formula  symmetry  system  theory  remark  result
a-Ga-Zn-O (cation ratio Ga:Zn = 1:5)  -  O atom (of a hydroxyl; neighbours Zn at 1.99 Å (which has 4 O), Zn at 1.99 Å (4 O), Zn at 2.03 Å (4 O); H at 0.966 Å; 0.97 Å from the defect) at an O vacancy holding two H (charge +2; as one H on metal and a hydroxyl; the missing O was bonded to 2 Ga and 1 Zn; nearest metals Ga at 1.7 Å, Zn at 2.0 Å, Ga at 2.9 Å, Zn at 3.0 Å and Ga at 3.3 Å)  r²SCAN ΔSCF  a learned potential made the glass; without the cell's charged background, about 0.2 eV higher per unit of positive charge  core-level O 1s binding-energy shift (relative to its element's mean in the defect-free film) 2.07 eV
B1 MgO  -  Na_Mg–V_O center, charge -1, atom: O with 5 Mg at 2.01 to 2.09 Å and 1 Na at 2.24 Å, 2.2 Å from the defect  HSE06 ΔSCF on r²SCAN geometries  such values missed their lab check  core-level O 1s binding-energy shift (relative to the perfect crystal) -0.80 eV
ordered Hf0.5Zr0.5O2  No. 7  N_O–Ta_Hf center, polar orthorhombic phase, Hf and Zr in alternate (001) planes, charge -2, on the O site with 2 Hf at 2.13 to 2.25 Å and 2 Zr at 2.13 to 2.26 Å, atom: O with 1 Hf at 2.04 Å, 1 Ta at 2.12 Å, 2 Zr at 2.16 to 2.62 Å, 2 O at 2.49 to 2.56 Å and 1 N at 2.63 Å, 2.1 Å from the defect  PBEsol ΔSCF on r²SCAN geometries  such values missed their lab check  core-level O 1s binding-energy shift (relative to the same site in the perfect crystal) -0.11 eV; core-level O 1s binding-energy shift (relative to the mean over O's sites in the perfect crystal) -0.34 eV
clean Ge(100)-p(2×2) with buckled dimers  -  O atom (in OH; bonded to H, and to Ge of the surface) of the adsorbed product of the step H2O → OH* + H* (H2O dissociates at a bond to H), coverage 0.78 × 10¹⁴ cm⁻²  HSE06 ΔSCF on r²SCAN+rVV10 geometries  not checked against measurements; the product may have lower forms  core-level O 1s binding-energy shift (relative to O bonded to 2 H in gaseous H2O) -3.90 eV
Cl-terminated Si(111) (one Cl per top-layer Si atom)  -  O atom (in C4H10AlO; bonded to C and Al) of reacted AlMe2(OiPr) (split into C4H10AlClO (with Cl from the slab, with no bond to the surface) and CH3 (on Si)), coverage 0.87 × 10¹⁴ cm⁻²  HSE06 ΔSCF on r²SCAN+rVV10 geometries  not checked against measurements; other products may be lower  core-level O 1s binding-energy shift (relative to O bonded to C and Al in gaseous AlMe2(OiPr)) -0.46 eV
β-phase Ga2O3(-201) with an amorphous Al2O3 overlayer  -  O atom (bonded to 1 H at 1.03 Å and 3 Ga at 1.92 to 2.17 Å; bonded to the added H; 5.6 Å into the β-Ga2O3 from the interface) at an O vacancy with added 2 H (charge +4; 2.5 Å into the β-Ga2O3 from the interface) in a stack  r²SCAN ΔSCF on HSE06 geometries  atoms' shifts narrowly missed their lab check; one small model of the interface; the glass has partly ordered; includes a wider rearrangement of the stack; atoms move off their sites; the passivant doesn't stay bonded at the defect  core-level O 1s binding-energy shift (relative to the same atom without the defect) 2.58 eV
polar-oriented Al0.25Ga0.75N with SiO2 overlayers  -  O atom (bonded to 1 Si at 1.60 Å and 1 Ga at 1.81 Å with an angle of 120°; 3.1 Å from the defect's centre; 1.0 Å into the amorphous SiO2 from the interface at the metal face (0001) of Al0.25Ga0.75N) at a Ga dangling bond (backed by three N) (charge -1; 0.2 Å into the Al0.25Ga0.75N from the interface at the metal face (0001) of Al0.25Ga0.75N) in a stack  PBEsol ΔSCF on HSE06 geometries  atoms' shifts narrowly missed their lab check; one small model of the interface  core-level O 1s binding-energy shift (relative to the same atom without the defect) -0.51 eV; initial-state part of the O 1s shift (relative to the same atom without the defect) -0.40 eV; final-state (screening) part of the O 1s shift (relative to the same atom without the defect) -0.11 eV
a-In-Ga-O (cation ratio In:Ga = 1:5)  -  O atom (neighbours Ga at 1.86 Å (which has 5 O), Ga at 1.89 Å (3 O), In at 2.11 Å (5 O); 2.44 Å from the defect) at an O vacancy (charge 0; the missing O was bonded to 3 Ga; nearest metals Ga at 1.4 Å, Ga at 1.6 Å, Ga at 2.8 Å, Ga at 3.2 Å and Ga at 3.4 Å)  LAK ΔSCF on r²SCAN geometries  not checked against measurements; a learned potential made the glass  core-level O 1s binding-energy shift (relative to its element's mean in the defect-free film) -0.17 eV
amorphous In-Zn oxide (In:Zn = 1:1)  -  O atom (of a hydroxyl; neighbours In at 2.08 Å (which has 5 O), In at 2.32 Å (6 O), In at 2.39 Å (6 O); H at 1.013 Å; 1.01 Å from the defect) at interstitial H (charge +1; as a hydroxyl; nearest metals Zn at 2.5 Å, In at 2.6 Å, In at 2.6 Å, In at 2.7 Å and In at 3.1 Å)  HSE06 ΔSCF on r²SCAN geometries  a learned potential made the glass; includes a lasting rearrangement of the glass; without the cell's charged background, about 0.2 eV higher per unit of positive charge  core-level O 1s binding-energy shift (relative to its element's mean in the defect-free film) 1.36 eV
a-In-Zn-O (cation ratio In:Zn = 1:2)  -  O atom (neighbours Zn at 1.94 Å (which has 4 O), Zn at 1.95 Å (4 O), Zn at 2.06 Å (4 O), In at 2.07 Å (5 O)), defect-free quenched configuration #6  HSE06 ΔSCF on r²SCAN geometries  not checked against measurements; a learned potential made the glass  core-level O 1s binding-energy shift (relative to its element's mean in the defect-free film) 0.16 eV
amorphous ZrO2 on amorphous Al2O3  -  O atom (bonded to 3 Al at 1.76 to 1.90 Å; 2.8 Å from the defect's centre; 2.7 Å into the amorphous Al2O3 from the interface) at an O vacancy (charge +2; 4.2 Å into the amorphous Al2O3 from the interface) in a stack  HSE06 ΔSCF  atoms' shifts narrowly missed their lab check; one small model of the interface; includes a wider rearrangement of the stack; includes this model's interface dipole  core-level O 1s binding-energy shift (relative to the mean line inside the amorphous ZrO2 without the defect) 1.73 eV
a-In-Ga-O (cation ratio In:Ga = 1:2)  -  O atom (neighbours Ga at 1.84 Å (which has 4 O), Ga at 1.90 Å (4 O), Ga at 1.93 Å (4 O); 3.87 Å from the defect) at an O vacancy (charge +2; the missing O was bonded to 2 In and 1 Ga; nearest metals Ga at 2.2 Å, In at 2.5 Å, Ga at 2.5 Å, In at 2.9 Å and In at 3.5 Å)  HSE06 ΔSCF on r²SCAN geometries  not checked against measurements; a learned potential made the glass; without the cell's charged background, about 0.2 eV higher per unit of positive charge  core-level O 1s binding-energy shift (relative to its element's mean in the defect-free film) 0.66 eV
clean Cu(111) surface  -  O atom (bonded to C and Si) of intact adsorbed SiMe(OMe)3, coverage 1.14 × 10¹⁴ cm⁻²  r²SCAN ΔSCF on r²SCAN+rVV10 geometries  not checked against measurements; the hole is probably overscreened in this small cell; a charge-transfer final state, so the main line may lie higher  core-level O 1s binding-energy shift (relative to O bonded to C and Si in gaseous SiMe(OMe)3, after adding the adsorbate-free surface's work function) 0.31 eV; final-state (screening) part of the O 1s shift (relative to O bonded to C and Si in gaseous SiMe(OMe)3, after adding the adsorbate-free surface's work function) -1.41 eV
In2O3 (amorphous)  -  O atom (neighbours In at 2.17 Å (which has 6 O), In at 2.18 Å (6 O), In at 2.29 Å (6 O), In at 2.37 Å (6 O)), defect-free quenched configuration #5  LAK ΔSCF on r²SCAN geometries  not checked against measurements; a learned potential made the glass  core-level O 1s binding-energy shift (relative to its element's mean in the defect-free film) -0.60 eV
amorphous indium gallium zinc oxide with an atomic ratio of In:Ga:Zn = 5:1:3  -  O atom (neighbours Zn at 1.88 Å (which has 4 O), In at 2.05 Å (5 O), In at 2.09 Å (6 O); 3.1 Å from the defect) at interstitial H (charge -1; as H on metal; nearest metals In at 1.8 Å, In at 2.0 Å, Zn at 2.5 Å, Zn at 2.7 Å and In at 2.9 Å)  r²SCAN ΔSCF  not checked against measurements; a learned potential made the glass; usually not the lowest form at this charge; without the cell's charged background, about 0.2 eV higher per unit of positive charge  core-level O 1s binding-energy shift (relative to its element's mean in the defect-free film) -0.33 eV
a-HfO2 on monolayer WSe2  -  O atom (bonded to 3 Hf at 1.98 to 2.18 Å; 5.1 Å from the defect's centre; 3.3 Å into the amorphous HfO2 from the interface) at a Se vacancy with added 2 F (charge -1; spin moment 1 μB; 1.3 Å into the monolayer WSe2 from the interface) in a stack  r²SCAN ΔSCF on HSE06+D3(BJ) geometries  atoms' shifts narrowly missed their lab check; one small model of the interface; the mean of any spin-split line  core-level O 1s binding-energy shift (relative to the same atom without the defect) -0.66 eV
Ga2O3 (amorphous)  -  O atom (neighbours Ga at 1.85 Å (which has 4 O), Ga at 1.91 Å (3 O), Ga at 1.92 Å (4 O); 2.61 Å from the defect) at interstitial H (charge -1; as H on metal; nearest metals Ga at 1.5 Å, Ga at 2.2 Å, Ga at 2.7 Å, Ga at 2.8 Å and Ga at 2.9 Å)  HSE06 ΔSCF on r²SCAN geometries  not checked against measurements; a learned potential made the glass; usually not the lowest form at this charge; without the cell's charged background, about 0.2 eV higher per unit of positive charge  core-level O 1s binding-energy shift (relative to its element's mean in the defect-free film) 0.00 eV
Al2SiO5 on GaN(0001)  -  O atom (bonded to 1 Si at 1.67 Å and 2 Al at 1.76 to 1.79 Å; 3.1 Å from the defect's centre; 2.3 Å into the amorphous Al2SiO5 from the interface at the Ga face (0001) of GaN) at a Ga dangling bond (backed by three N) with added Cl (charge 0; 0.1 Å into the GaN from the interface at the Ga face (0001) of GaN) in a stack  r²SCAN ΔSCF on HSE06 geometries  atoms' shifts narrowly missed their lab check; one small model of the interface; includes a wider rearrangement of the stack  core-level O 1s binding-energy shift (relative to the same atom without the defect) 0.64 eV
surface-hydroxylated m-ZrO2(001) (7.5 OH_br/nm²)  -  O atom (in C9H21O3Ti; bonded to C and Ti; one of 2 alike) of the adsorbed product of the step O-H* + Ti(OiPr)4 → O-Ti(OiPr)3* + iPrOH, coverage 0.93 × 10¹⁴ cm⁻²  HSE06 ΔSCF on r²SCAN+rVV10 geometries  not checked against measurements; the product may have lower forms  core-level O 1s binding-energy shift (relative to O bonded to C and Ti in gaseous Ti(OiPr)4) -0.53 eV
bare wurtzite ZnO(10-10)  -  O atom (bonded to H and C, and to Zn of the surface; donating an H bond to O) of intact adsorbed MeOH, coverage 0.75 per nm²  HSE06 ΔSCF on r²SCAN+rVV10 geometries  not checked against measurements  core-level O 1s binding-energy shift (relative to O bonded to H and C in gaseous MeOH) -1.02 eV
clean Ru(0001) surface  -  O atom (bonded to C, and to Ru of the surface; one of 3 alike) of intact adsorbed Cr(CO)6, coverage 0.99 × 10¹⁴ cm⁻²  PBEsol ΔSCF on r²SCAN+rVV10 geometries  not checked against measurements; at best metastable, as a reacted form is lower  core-level O 1s binding-energy shift (relative to O bonded to C in gaseous Cr(CO)6, after adding the adsorbate-free surface's work function) -3.75 eV
SiO2 on the polar faces of GaN  -  O atom (bonded to 2 Si at 1.72 to 1.80 Å and 1 Ga at 1.96 Å; 0.8 Å from the defect's centre; 1.4 Å into the amorphous SiO2 from the interface at the N face (000-1) of GaN) at an O vacancy (charge +2; 1.7 Å into the amorphous SiO2 from the interface at the N face (000-1) of GaN) in a stack  PBEsol ΔSCF on HSE06 geometries  atoms' shifts narrowly missed their lab check; one small model of the interface; atoms move off their sites  core-level O 1s binding-energy shift (relative to the same atom without the defect) 3.56 eV; initial-state part of the O 1s shift (relative to the same atom without the defect) 3.73 eV; final-state (screening) part of the O 1s shift (relative to the same atom without the defect) -0.17 eV
amorphous In-Ga-Zn oxide (In:Ga:Zn = 3:1:2)  -  O atom (neighbours Ga at 1.83 Å (which has 4 O), In at 2.11 Å (5 O), Zn at 2.18 Å (4 O), In at 2.33 Å (6 O); 1.65 Å from the defect) at an O vacancy (charge +2; the missing O was bonded to 1 In, 2 Ga and 1 Zn; nearest metals Zn at 2.2 Å, Ga at 2.3 Å, Ga at 2.4 Å, In at 2.5 Å and Zn at 3.4 Å)  HSE06 ΔSCF on r²SCAN geometries  not checked against measurements; a learned potential made the glass; without the cell's charged background, about 0.2 eV higher per unit of positive charge  core-level O 1s binding-energy shift (relative to its element's mean in the defect-free film) 0.76 eV
amorphous indium gallium zinc oxide with an atomic ratio of In:Ga:Zn = 1:2:1  -  O atom (neighbours Ga at 1.85 Å (which has 4 O), Ga at 2.08 Å (5 O), In at 2.12 Å (5 O); 2.16 Å from the defect) at an O vacancy (charge +2; the missing O was bonded to 1 In and 3 Ga; nearest metals In at 2.0 Å, Ga at 2.3 Å, Ga at 2.3 Å, Ga at 2.6 Å and Ga at 3.4 Å)  HSE06 ΔSCF on r²SCAN geometries  not checked against measurements; a learned potential made the glass; includes a lasting rearrangement of the glass; without the cell's charged background, about 0.2 eV higher per unit of positive charge  core-level O 1s binding-energy shift (relative to its element's mean in the defect-free film) 0.48 eV